Calculated properties

r2SCAN+U gives Li2NiNpO6 (space group P1) a Ni–O nearest-neighbor distance of 1.88 Å, a Np–O nearest-neighbor distance of 1.91 Å and a Li–O nearest-neighbor distance of 1.96 Å.
r2SCAN+rVV10 predicts that Ag2AlSbTe4 (space group I-4) has a hole eff. mass (ab plane) of 0.51 mₑ and a c-axis hole effective mass of 0.54 mₑ.
r2SCAN+rVV10 gives Al2SnCl8 (space group C2/c) a calculated VBM–CBM gap of 4.38 eV.
r2SCAN gives WPd8 (space group I4/mmm) a CIE L* of 86, a CIELAB a* of 0.00, a CIELAB b* of -2 and a C*_ab of 2.
r2SCAN+rVV10 predicts that C13H10CdCl2N6 (space group P-1) has a calculated minimum direct band gap of 2.92 eV.
r2SCAN gives LaY3Al8 (space group P3m1) an average imaginary part of the interband relative permittivity (800–2500 nm) of 39.
r2SCAN predicts that Cs4PrAc3O8 (space group R-3m) has an electron density-of-states effective mass of 0.93 mₑ, an effective density of states for electrons at T = 300 K of 2.3e+19 cm⁻³, a splitting between the lowest and second-lowest conduction bands of 0.00 eV, a hole effective mass m_p* of 1.4 mₑ, a density of states effective mass of holes of 2.4 mₑ and an effective density of states at the valence band edge at 300 K of 9.2e+19 cm⁻³.
r2SCAN+rVV10 predicts that CsPuGeSe3 (space group P21/m) has a normalized first moment of the occupied Ge 4s projected density of states about the VBM of -7.63 eV, a per-atom electron population of the occupied Ge(4p) states of 2.1, a per-atom electron population of the occupied Se(4p) states of 4.6 and a normalized first moment of the occupied Se 4p projected density of states about the VBM of -2.67 eV.
r2SCAN predicts that La6AuAl2 (space group P-62m) has a ρλ figure of merit along the worst transport axis of 31.5 ×10⁻¹⁶ Ω m² and a spin polarization of the current of 5 %.
HSE06 predicts that Na2Pb3Cl8 (space group C2/m) has a calculated minimum direct band gap of 4.38 eV, a calculated energy gap including spin-orbit interaction of 3.87 eV and a calculated E_g^dir (with SOC) of 3.87 eV.
r2SCAN predicts that Ti4CrGa3 (space group I4/mmm) has a modulus of rigidity of 43.3 GPa, an E-modulus of 118 GPa, a Poisson's ratio of 0.36, a ρ of 6.26 g/cm3, a bulk modulus of 142 GPa and a universal anisotropy index (5G_V/G_R + K_V/K_R − 6) of 6.4.
r2SCAN gives NiPt2Zn8 (space group Immm) a D(E_F) with spin-orbit interaction of 0.25 per eV per atom and a cohesive energy with SOC of 2.75 eV per atom.